| formula | functional | volume [Å^3/atom] |
|---|---|---|
| Heusler Pd₂LiGe | rVV10 | 14.4 |